According to GFN1-xTB (tight binding), MoSeS [#12] (-2% biaxial strain in the (100) plane) (remark: doubtful: it relaxed to a cell whose proportions differ from the given one's by over 8%) has a hole effective mass (harmonic mean over directions) of 1.401 m₀, a strain energy of 8.291 meV atom⁻¹ and an average in-plane stress (tensile positive) of -3.610 GPa.
According to PBE+D3(BJ), W2Se3Te [#44] (-3.6% biaxial strain in the (010) plane, other dimensions held) has a hole effective mass (harmonic mean over directions) of 0.872 m₀, a strain energy of 40.42 meV atom⁻¹ and an average in-plane stress (tensile positive) of -9.187 GPa.
At the PBE level, ZrAl2BaO6 [#123] (remark: doubtful) shows a hole effective mass (harmonic mean over directions) of 1.961 m₀.
At the LAK level, TiGeO4 [#216] (remark: doubtful) shows a hole effective mass (harmonic mean over directions) of 2.297 m₀.